First-principles data

With LAK with a full core hole on r2SCAN geometries, we obtain for an O atom (neighbours In at 2.10 Å (which has 5 O), In at 2.22 Å (6 O), In at 2.24 Å (5 O), In at 2.39 Å (6 O)) in amorphous InGaZnO4 (defect-free, quenched sample 2, 1 eV broadening, energy scale calibrated to ZnO's measured peak) (remark: such values missed their lab check; a learned potential made the glass) an E_onset (O K-edge, σ = 0.25 Mb) of 531.61 eV, an O K-edge absorption centroid position in the 528–548 eV window of 537.99 eV, an O K-edge NEXAFS peak position (1st of 4) of 533.2 eV, a photon energy of O K-edge absorption peak 2 of 4 of 537.6 eV, a hν at O K-edge XAS peak 3 of 4 of 539.7 eV and a position of the 4th of 4 absorption peaks at the O K edge of 546.3 eV.